We ran HSE06 on a neutral Zn vacancy in ZrCu4Zn (F-43m) (24-atom cell) and found that its density of states N(E) averaged over approximately E_F ± 0.4 eV is 0.358 states/eV per atom.
We ran HSE06 on Nb on the Ti site in cubic TiRhCu4 (#216) (1/4 substitution) and found that its density of states N(E) averaged over approximately E_F ± 0.4 eV is 0.459 states/eV per atom.
We ran HSE06 on Al on the Ge site (site 3 of 10) in monoclinic Ge10Si5C (#6) (1/20 substitution) and found that its density of states N(E) averaged over approximately E_F ± 0.4 eV is 0.086 states/eV per atom.
When orthorhombic Zr2Al (#63) is calculated with r²SCAN, the density of states N(E) averaged over approximately E_F ± 0.4 eV is 0.868 states/eV per atom, the Voigt–Reuss–Hill shear modulus is 58.82 GPa, the Young's modulus (Voigt–Reuss–Hill average) is 149.2 GPa, the Poisson's ratio from the Hill-averaged bulk and shear moduli is 0.269, the longitudinal wave velocity of the polycrystalline aggregate is 5.742 km/s and the aggregate shear-wave velocity V_S is 3.230 km/s.
When monoclinic RuRh4 (#12) is calculated with PBEsol, the density of states N(E) averaged over approximately E_F ± 0.4 eV is 1.199 states/eV per atom, the Voigt–Reuss–Hill shear modulus is 185.0 GPa, the Young's modulus (Voigt–Reuss–Hill average) is 461.9 GPa, the Poisson's ratio from the Hill-averaged bulk and shear moduli is 0.248, the longitudinal wave velocity of the polycrystalline aggregate is 6.609 km/s and the aggregate shear-wave velocity V_S is 3.826 km/s.
When orthorhombic TaNi2Si2 (#69) is calculated with LAK, the density of states N(E) averaged over approximately E_F ± 0.4 eV is 0.477 states/eV per atom.
When AlB2-type HfB2 (#191) is calculated with WC, the density of states N(E) averaged over approximately E_F ± 0.4 eV is 0.099 states/eV per atom.
When O on the N site in tetragonal LaNiN (#131) (1/8 substitution) is calculated with r²SCAN, the density of states N(E) averaged over approximately E_F ± 0.4 eV is 0.473 states/eV per atom.
We ran LDA on Li substituting for Mg in MgYAu2 (P63/mmc) (1 in 8) and found that its density of states N(E) averaged over approximately E_F ± 0.4 eV is 0.538 states/eV per atom.
We ran MS-PBEl on tetragonal SrMg5 (#123) and found that its density of states N(E) averaged over approximately E_F ± 0.4 eV is 0.491 states/eV per atom.
We ran PBEsol on a neutral Mo-on-Zr antisite defect (3-fold site) in trigonal ZrMoCN (#143) (36 atoms per supercell) and found that its density of states N(E) averaged over approximately E_F ± 0.4 eV is 0.404 states/eV per atom.
When a neutral Rh-on-Pt antisite defect in orthorhombic Mg5Rh2Pt (#55) (32 atoms per supercell) is calculated with HSE06, the density of states N(E) averaged over approximately E_F ± 0.4 eV is 0.291 states/eV per atom.
When Sc2FeRuCo4C2 (I4/mmm) is calculated with LAK, the density of states N(E) averaged over approximately E_F ± 0.4 eV is 0.407 states/eV per atom, the spin polarisation in the vicinity of the Fermi level is -34.34 % and the maximum local spin moment is 2.587 μB.
We ran HSE06 on Mg substituting for In (12-fold site) in LaFeIn5 (P4/mmm) (1 in 20) (remark: not the ground state; doubtful: the cells may be in different spin or electronic states, so their differences needn't come from the stated change) and found that its density of states N(E) averaged over approximately E_F ± 0.4 eV is 0.401 states/eV per atom, its spin polarisation in the vicinity of the Fermi level is -3.60 %, its total spin moment per cell is 10.33 μB and its maximum local spin moment is 2.973 μB.
We ran r²SCAN on Rh on the Nb site in hexagonal Nb3Se4 (#176) (16.7% Rh doping) and found that its density of states N(E) averaged over approximately E_F ± 0.4 eV is 0.452 states/eV per atom.
We ran PBEsol on orthorhombic La4Pt3Zn (#25) and found that its density of states N(E) averaged over approximately E_F ± 0.4 eV is 0.808 states/eV per atom.
We ran HSE06 on tetragonal SrAu4As2 (#136) and found that its density of states N(E) averaged over approximately E_F ± 0.4 eV is 0.192 states/eV per atom.
We ran LDA on a neutral Bi interstitial in Ca2BiAs (P4/mmm) (32-atom cell) and found that its density of states N(E) averaged over approximately E_F ± 0.4 eV is 0.457 states/eV per atom.
When tetragonal La2Pd2Bi (#127) is calculated with r²SCAN, the density of states N(E) averaged over approximately E_F ± 0.4 eV is 0.576 states/eV per atom.
We ran r²SCAN on TiCo2B4 (Immm) and found that its density of states N(E) averaged over approximately E_F ± 0.4 eV is 0.443 states/eV per atom.
We ran r2SCAN+SOC on hexagonal Pd2Ge (#189) and found that its density of states N(E) averaged over approximately E_F ± 0.4 eV is 0.231 states/eV per atom.
We ran PBEsol on monoclinic ZrTaIr2Si2 (#11) and found that its density of states N(E) averaged over approximately E_F ± 0.4 eV is 0.476 states/eV per atom.
When a neutral Co-site vacancy (site 2 of 3) in rhombohedral RuCo7Si8 (#146) (32 atoms per supercell) is calculated with vdW-DF2, the density of states N(E) averaged over approximately E_F ± 0.4 eV is 0.471 states/eV per atom.
When Zr substituting for Hf (site 3 of 3) in Hf5In (P4/mmm) (1 in 20) is calculated with OFR2, the density of states N(E) averaged over approximately E_F ± 0.4 eV is 1.070 states/eV per atom.